First-principles data

Task: estimate the rev-vdW-DF2 result for the reaction Mo((CH3)3CN)2(N(CH3)2)2* → Mo((CH3)3CN)2(N(CH3)2)* + N(CH3)2* on Si-terminated tetragonal MoSi2(112) precovered with 4.8 Cl per nm² (in-plane cell area 1.65 nm²) (remark: the surface itself rearranges; the layer rearranges into a higher form than its reference, and a lower one may exist).
Answer: Mo-N separation at the saddle point for the dissociating bond 3.45 Å, TS imaginary mode frequency with a frozen slab (absolute value) 150 cm-1, Bader charge on the adsorbate in the transition state (net) -0.96 e and zero-point energy correction to the forward activation energy -0.03 eV